First-principles data

hexagonal HfNbCGa [P63mc], in the unit cell of HfNbCSn; r²SCAN; phonon-limited resistivity at 300 K 35.4 μΩ cm
orthorhombic Zr2AgZn [Pmm2]; PBEsol; phonon-limited resistivity at 300 K 39.5 μΩ cm